DFT results

Cu2NbV3(PO4)6 (P1); r2SCAN+U; number of electrons in occupied 3p states per P atom 1.0; P 3p-band center vs. VBM (occupied states) -7.00 eV; number of electrons in occupied 2p states per O atom 5.0; O 2p-band center vs. VBM (occupied states) -4.83 eV
C15H14BrCuN3O2 (P-1); r2SCAN+rVV10; Br NQCC (absolute value) 145 MHz; highest-frequency Br NQR line 78.8 MHz